Calculated properties

compound  symmetry  case  functional  remark  result
amorphous GaZnO_x (Ga/Zn = 5/1)  -  O atom (neighbours Ga at 1.85 Å (which has 4 O), Ga at 1.91 Å (5 O), Ga at 2.00 Å (5 O)), pristine structure from quench run 4, 1 eV line broadening, absolute energy scale set by the measured peak of ZnO  LAK with a full core hole on r²SCAN geometries  not checked against measurements; a learned potential made the glass  peak cross-section of the O K-edge absorption (1st of 3 peaks) 1.19 Mb; peak cross-section of the O K-edge absorption (2nd of 3 peaks) 0.79 Mb; peak cross-section of the O K-edge absorption (3rd of 3 peaks) 0.67 Mb
amorphous InZnO_x (In/Zn = 1/1)  -  H atom (neighbours Zn at 1.62 Å (which has 3 O), In at 2.12 Å (5 O), Zn at 2.21 Å (4 O); nearest O at 2.63 and 2.70 Å) at an O vacancy holding two H (charge 0; as two H on metals; the missing O was bonded to 2 In and 2 Zn; nearest metals Zn at 2.0 Å, In at 2.1 Å, Zn at 2.5 Å, In at 2.7 Å and In at 3.4 Å)  LAK on r²SCAN geometries  such values missed their lab check, which had only other elements; a learned potential made the glass; the structure isn't a minimum in HSE06  quadrupole coupling C_Q of ²H 0.057 MHz; field-gradient asymmetry η 0.12
polar orthorhombic (Pca21) Hf0.5Zr0.5O2 with Ti on 12.5% of the cation sites  -  (111) film, 0% biaxial strain, Hf14Zr14Ti4O64 SQS cell, homogeneous polarization switching with polar and spacer layers interchanged  r²SCAN+rVV10  -  mean travel of the anions relative to the cations 0.550 Å; effective charge of an anion over its travel -1.96 e
amorphous In-Ga-Zn oxide (In:Ga:Zn = 3:2:1)  -  O atom (bonded to 2 In and 1 Ga; 2.68 Å from the defect) at interstitial H (charge -1; as H on metal; nearest metals Zn at 1.8 Å, In at 1.9 Å, Ga at 2.6 Å, Ga at 3.0 Å and In at 3.0 Å)  DFT (r2SCAN)  not checked against measurements; a learned potential made the glass; usually not the lowest form at this charge; without the cell's charged background, about 0.2 eV higher per unit of positive charge; with the core hole its sign may differ  initial-state O 1s binding-energy shift (relative to its element's mean in the defect-free film) -0.35 eV; initial-state O 1s binding-energy shift (relative to the same atom without the defect) 0.05 eV
H-terminated Si(100)-(2×1) (one H per dimer atom)  -  gain peak (mostly the symmetric C-H stretch of CH3 bonded to C) in the infrared difference spectrum (after less before, reacting groups only, field normal to the surface, 20 cm-1 line width) of the step Si-H* + Ir(acac)3 → Si-Ir(acac)2* + Hacac, 1.2 nm² per periodic cell  r²SCAN+rVV10  not checked against measurements; the product may have lower forms  infrared intensity gained (per cell, as that of one line of the same height) 4.5 km/mol
CaSi  Cmcm  antisite disorder, long-range order parameter 0.75, where 1 is ordered and 0 random, atoms at rest, averaged over directions  PBEsol + Kubo-Greenwood  not checked against measurements; the true value may be far higher, owing to localization; the host has few or slow carriers, so it may be off severalfold; the lattice partly rebuilt itself on relaxing; a cell changed shape, which a film might not allow  residual resistivity 536 μΩ cm
GaN  P63mc  ordered alloy with B on 1 of 8 Ga sites, wurtzite structure, neutral Ga7BN8 cell of symmetry P3m1, in tension along [0001], other stresses relaxed  DFT (PBEsol)  not checked against measurements; earlier instabilities weren't tested  ideal tensile strength (first peak of the true stress) 28.1 GPa; engineering tensile strain at the peak stress 9.4 %; change in the ideal tensile strength from the pure host's -16.3 %
amorphous GaZnO_x (Ga/Zn = 1/1)  -  O atom (bonded to 2 Ga and 1 Zn; 3.98 Å from the defect) at an O vacancy holding one H (charge -1; as H on metal; the missing O was bonded to 1 Ga and 3 Zn; nearest metals Zn at 1.7 Å, Ga at 1.7 Å, Zn at 1.8 Å, Zn at 2.1 Å and Zn at 3.7 Å)  DFT (r2SCAN)  such values missed their lab check; a learned potential made the glass; it may ionize in a larger cell; metals trap two of the electrons  quadrupole coupling C_Q of ¹⁷O 5.34 MHz; field-gradient asymmetry η 0.32
gaseous SnMe3(CH2SiMe3)  -  name: trimethyl(trimethylsilylmethyl)tin  binary-encounter-Bethe (BEB) theory on G0W0 levels//ωB97X-D3(BJ)  not checked against measurements  electron-impact ionization rate coefficient (Maxwellian electrons, kT = 2 eV) 7.9e-16 m³/s; electron-impact ionization rate coefficient (Maxwellian electrons, kT = 3 eV) 6.6e-15 m³/s; electron-impact ionization rate coefficient (Maxwellian electrons, kT = 5 eV) 4.3e-14 m³/s; electron-impact ionization rate coefficient (Maxwellian electrons, kT = 10 eV) 2.2e-13 m³/s
AlN  -  gallium substituting for aluminum next to beryllium substituting for aluminum (Ga_Al–Be_Al), net charge -1 e  DFT (r2SCAN)  -  Bader charge of N (one atom 3.2 Å from the defect's centre) -2.41 e; Bader charge of Al (one atom 3.7 Å from the defect's centre) 2.41 e; Bader charge of Al (mean over 2 atoms 4.3 Å from the defect's centre) 2.41 e
bixbyite In2O3(111) with a bridging hydroxyl coverage of 3.4 OH/nm²  -  reaction O-H* + InBr3 → O-InBr2* + HBr (first ligand exchange), in-plane supercell area 1.78 nm²  ωB97M-V//r²SCAN+rVV10  r2SCAN+rVV10 missed its lab check on barriers; the saddle may be that of another motion  activation barrier (from the adsorbed state) 2.05 eV; transition-state energy (relative to the separated reactants) -0.53 eV; reverse barrier (from an intermediate) 0.42 eV; overall barrier (largest rise from any state to a later one, desorption included) 2.34 eV
breakup of surface-bound RuCl2(CO)3 into adsorbed RuCl2(CO)2 and CO fragments on the (0001) face of ruthenium already carrying 7.9 NH per square nanometer  -  slab cell with a surface area of 1.02 nm²  r²SCAN+rVV10//rev-vdW-DF2  the same calculation in rev-vdW-DF2 missed its lab check on clean surfaces' barriers; the barrier may be too high, as the path starts above the reactants' lowest state; the layer rearranges into a higher form than its reference, and a lower one may exist  energy of the transition state relative to the gas-phase reactant -3.66 eV; energy of the transition state less that on the clean surface, both relative to the gas 1.56 eV
gas-phase reaction HfF4 + CH3CH2OH → Hf(CH3CH2O)F3 + HF  -  -  collision-limit rate theory on PW6B95-D3(BJ)//ωB97X-D3(BJ)  the same calculation in ωB97M-V missed its lab check on rates; no saddle was found, and the real rate may be far lower  log10 of an upper bound on the rate constant in cm³ molecule⁻¹ s⁻¹ (100 °C, high-pressure limit) -12.9; log10 of an upper bound on the rate constant in cm³ molecule⁻¹ s⁻¹ (200 °C, high-pressure limit) -12.1; log10 of an upper bound on the rate constant in cm³ molecule⁻¹ s⁻¹ (300 °C, high-pressure limit) -11.7; log10 of an upper bound on the rate constant in cm³ molecule⁻¹ s⁻¹ (400 °C, high-pressure limit) -11.3
interstitial H in a non-crystalline In-Sn-Zn mixed oxide (In:Sn:Zn = 1:1:1 by moles of metal)  -  150-atom model no. 1, EF = E_CBM, chemical potential from ½H2  DD-PBE0  a learned potential made the glass; the activation energy is too high, to judge by measurements on In-Ga-Zn oxides  lowest formation energy plus long-range migration barrier (charge +1) 0.29 eV
gaseous LaCp2Br  -  name: bromobis(cyclopentadienyl)lanthanum  ωB97M-V//ωB97X-D3(BJ)  -  C 2p share of the orbital emptied by vertical ionization 84 %; Br 4p share of the orbital emptied by vertical ionization 10 %; root-mean-square radius of the orbital emptied by vertical ionization 2.4 Å
Ge  Fd-3m, #227  ordered As-for-Ge substitution (1 per 16 Ge sites), neutral Ge15As supercell, space group F-43m, (111)[11-2] shear, all other stress components relaxed  RPBE  -  true shear stress (at 21% shear strain) 3.84 GPa; true shear stress (at 24.5% shear strain) 4.12 GPa; true shear stress (at 28% shear strain) 4.28 GPa; true shear stress (at 31.5% shear strain) 4.31 GPa; true shear stress (at 35% shear strain) 4.28 GPa; true shear stress (at 38.5% shear strain) 4.16 GPa
regular As-As bond with an added O atom near the Al2O3/As-terminated GaAs(001) interface  -  at a depth of 1.0 Å in GaAs, measured from interface 1 between its upper As-terminated (001) face and Al2O3  hybrid DFT (HSE06)  one site in one model; the passivant doesn't stay bonded at the defect; the defect moves or rebonds away from this site; this method missed its lab check  isotropic As-75 hyperfine coupling of the atom with the most spin (charge state -1) 122.3 MHz
aminated monoclinic HfO2(001), with 3.8 bridging NH2 and 3.8 bridging OH per nm²  -  those unreacted O-H bonds that were held in place (1 per cell) around the step N-H* + HfCl4 → N-HfCl3* + HCl, 1.1 nm² cell  finite-field PBEsol  not checked against measurements; the product may have lower forms; each bond is taken as a local mode  summed infrared intensity of their stretches (after the step, field normal to the surface) 2 km/mol
regular Al-O bond near the interface of Al2O3 on Ge(001)  -  0.9 Å into the amorphous Al2O3 from interface 1, the upper (001) face of Ge against Al2O3, total charge 0, reaction: Al-O + H2O → Al-OH + H-O  DFT (r2SCAN)  one path at one site in one model; an end point may not be fully relaxed; more than one step, with one saddle converged; not checked against measurements  energy of the transition state relative to the neutral site alone and H2O in the gas 0.16 eV
bare wurtzite ZnO(10-10)  -  recoil ejection of Zn from the surface, initial kinetic energy 10.81 eV on the Zn atom 0.34 Å beneath the highest atom (Zn-O bonds to the surface: 3), velocity 50° from the outward normal at a random open azimuth, 1.34 nm² cell, 0 K, one trajectory  r²SCAN molecular dynamics  may be off, as the trajectory didn't conserve energy well  gain in potential energy (at 169.39 fs) 6.86 eV; gain in potential energy (at 217.39 fs) 6.85 eV
ordered Hf0.5Zr0.5O2  Pc, #7  missing oxygen atom next to tungsten substituting for hafnium (v_O–W_Hf), polar orthorhombic phase, Hf and Zr in alternate (001) planes, charge 0, spin 1, on the O site with 2 Hf and 2 Zr at a mean 2.19 Å, about C1 symmetry, nucleus: O with 1 W at 2.07 Å, 1 Hf at 2.12 Å and 1 Zr at 2.12 Å, 2.07 Å from the atom with the most spin  hybrid DFT (HSE06)  -  isotropic ¹⁷O hyperfine coupling a 1.94 MHz; axial ¹⁷O hyperfine coupling b (A∥ = a + 2b) 2.20 MHz; quadrupole coupling eQVzz/h of ¹⁷O 2.60 MHz; field-gradient asymmetry η 0.84; net spin on the atom (in its Voronoi cell) 0.074 electrons; net s spin on the atom (in its PAW sphere) -0.001 electrons
α-quartz SiO2  P3221, #154  carbon substituting for oxygen next to arsenic substituting for silicon (C_O–As_Si), M_tot = 2 μ_B at q = +3, M_tot = 1 μ_B at q = +2, metastable state at q = +2  hybrid DFT (HSE06)  it has rearranged away from the named sites; one charge is never the lowest (negative U); the same atoms are lower as another defect; the spin is unsure; the pair isn't bound at some charges; an unsure charge correction  transition level above valence band (+3/+2) 0.87 eV; transition level below conduction band (+3/+2) 6.95 eV
amorphous La2O3 network  -  reaction La-O + NH3 → La-NH2 + H-O of one molecule with one La-O bond, one representative scissile bond (2.34 Å), attacked La centre bound to 7 O, leaving-group O bound to 4 La at 96°, 102° and 102° to the scissile bond  transition-state theory on r²SCAN+rVV10  not checked against measurements; a learned potential made the glass; other bonds change too; may be several orders of magnitude too high; the search is unsure in glasses with a metal; includes the molecule's move from another atom, where it may react more easily; the attacked bond doesn't fully break; a higher saddle may lie on the way; no tunnelling or back reaction  log10 of the rate constant in s⁻¹ (once the molecule is beside the bond, 25 °C) -9.8
Sb-doped 2H-WSe2 (P63/mmc) with 2.08% of Se sites substituted (6.7×10²⁰ cm⁻³)  -  bulk layered structure, periodically repeated neutral impurities, r2SCAN+rVV10 lattice of the pure host, spin-orbit coupling not included  r²SCAN on r²SCAN+rVV10 geometries  not checked against measurements  Fermi level below the valence band edge (undoped host with as many holes in rigid bands) 0.294 eV; density of states at the Fermi level (undoped host with as many holes in rigid bands) 5.3e+21 per eV per cm³
amorphous In-Ga oxide (In:Ga = 3:1)  -  Ga atom (bonded to 4 O; 3.46 Å from the defect) at an O vacancy holding one H (charge -1; as H on metal; the missing O was bonded to 2 In and 2 Ga; nearest metals Ga at 1.8 Å, In at 2.3 Å, In at 2.6 Å, Ga at 3.4 Å and Ga at 3.5 Å)  LAK on r²SCAN geometries  such values missed their lab check; a learned potential made the glass; the structure isn't a minimum in HSE06; it may ionize in a larger cell; metals trap two of the electrons, and in HSE06 such forms are almost never as stable as charge +1; includes a lasting rearrangement of the glass  quadrupole coupling C_Q of ⁷¹Ga -12.4 MHz
Zn(C2H5)2(ads) on W(110)  -  -  detailed balance with unit sticking on optB88-vdW//rev-vdW-DF2  the same calculation in rev-vdW-DF2 missed its lab check on binding energies; some starts fell apart, so it may be short-lived  log10 of the desorption rate constant in s⁻¹ (200 °C) -1.7; log10 of the desorption rate constant in s⁻¹ (300 °C) 1.5; log10 of the desorption rate constant in s⁻¹ (400 °C) 3.8
N_O with added H near the a-HfO2/a-In2O3 interface  -  a-In2O3 side of interface 1, d = 2.3 Å  TASK  one site in one model; shallow levels aren't counted; the passivant doesn't stay bonded at the defect; includes a wider rearrangement of the stack; a more oxidized form may be more stable; its depth differs with its charge  stable charge with the Fermi level at the VBM of amorphous In2O3 6 e; stable charge with the Fermi level at the CBM of amorphous In2O3 0.00 e
luzonite Ga0.75Al0.25As  P-43m, #215  nitrogen at an interstitial site (N_i), ordered structure, atoms exchanged with the bulk elements  rev-vdW-DF2 with HSE06 band edges  a lower state may be missing; not checked against measurements  formation energy with Fermi level in mid gap 2.11 eV; most stable charge with Fermi level in mid gap -1 e
GaAl3P4  P-43m  Si on Al's site, an ordered alloy  DD-RSH-CAM  this method missed its lab check  highest stable charge 1 e; lowest stable charge 0.00 e
AlH(CH3)2(ad) → Al(CH3)2(ad) + H(ad) on Al/Rh-terminated RhAl(110) precovered with CH2CHCH2 at 3.0 × 10¹⁴ cm⁻²  -  slab cell with a surface area of 1.01 nm²  rev-vdW-DF2  -  Al-H distance in the transition state (breaking bond) 2.92 Å; magnitude of the transition state's imaginary frequency (rigid slab) 363 cm-1; net Bader charge on the adsorbate in the transition state 0.18 e; zero-point correction to the forward barrier -0.04 eV
wurtzite CdSe  P63mc  Ba on Cd's site  hybrid DFT (HSE06)  a further charge may be stable  only stable charge 0.00 e
adsorbate-free Co(0001)  -  surface Co atom (bonded to 9 Co, and to C of the adsorbate; 0.1 Å above the adsorbate-free surface's top heavy atom; one of 3 alike) beside the adsorbed product of the step InMe3 → InMe2* + Me*, at a coverage of 1.19/nm²  RPBE ΔSCF on r²SCAN+rVV10 geometries  its lab check passed, but had no case like this; its calibration, in a metal, may not carry over; the product may have lower forms; about the mean of a spin-split line  core-level Co 2p3/2 binding energy (from the Fermi level, calibrated to one measured line) 778.17 eV